First-principles data

HfZrO4 in Pc, La on Hf's site next to interstitial H, polar orthorhombic phase, Hf and Zr in alternate (001) planes, charge +1, spin 1/2, about C1 symmetry, nucleus: Zr with 7 O at 2.02 to 2.30 Å, 4.01 Å from the atom with the most spin | r²SCAN on HSE06 geometries (remark: a lower, rearranged state exists) | quadrupole interaction constant eQV_zz/h for zirconium-91: 24.8 MHz | N↑ − N↓ in the atom's Voronoi cell: 0.007 electrons
monoclinic zirconium(IV) oxide in P21/c, Al_Zr-La_Zr complex, charge -1, spin 1/2, about C1 symmetry, nucleus: Zr with 7 O at 2.03 to 2.36 Å, 2.15 Å from the atom with the most spin | r²SCAN on HSE06 geometries (remark: this charge is never the stable one) | quadrupole interaction constant eQV_zz/h for zirconium-91: -38.9 MHz | N↑ − N↓ in the atom's Voronoi cell: -0.017 electrons
zircon-type ZrSiO4, Y_Zr-Y_Zr complex, charge -1, spin 1/2, about Cs symmetry, nucleus: Zr with 8 O at 2.12 to 2.30 Å, 4.1 Å from the atom with the most spin | HSE06 | quadrupole interaction constant eQV_zz/h for zirconium-91: -22.9 MHz | asymmetry of the EFG tensor: 0.15 | N↑ − N↓ in the atom's Voronoi cell: -0.001 electrons